| Compound | Space group | Theory | Work function Φ [eV] |
|---|---|---|---|
| monoclinic MnFeSi₂(101̄) slab | P2₁ | r²SCAN | 4.87 |
| orthorhombic Ga₅Ge(221) slab | Cmmm | r²SCAN | 4.26 |
| orthorhombic CuGeAsTe(012) slab | I2₁2₁2₁ | r2SCAN+rVV10 | 4.97 |
| orthorhombic MoB(111) slab | - | r²SCAN | 4.74 |
| rhombohedral Fe₄RhAl₂(101̄7) slab | R3̄m | r²SCAN | 4.73 |
| orthorhombic PrRhSi₂(111) slab | Cmcm | r²SCAN | 4.14 |
| tetragonal NdAu₂Al₂(112) slab | P4/nmm | r²SCAN | 3.99 |
| hexagonal Ti₄SiN₂(0001) slab | P6₃/mmc | r²SCAN | 4.58 |